{"formula": "orthorhombic CsTb₂Ag₃Se₅", "sg": "Cmcm", "xc": "HSE06", "remark": "4f levels left out", "calculated energy band gap [eV]": 2.1}
{"formula": "monoclinic YWN₃", "sg": "P2₁/m", "xc": "GW (G0W0 from r²SCAN)", "calculated energy band gap [eV]": 2.5}
{"formula": "hexagonal Sc₄ZnC₂Bi", "sg": "P-6m2", "xc": "r²SCAN", "calculated energy band gap [eV]": 0.0}
{"formula": "Pt12CuSn3", "sg": "P4/mmm", "xc": "r²SCAN", "calculated energy band gap [eV]": 0.0}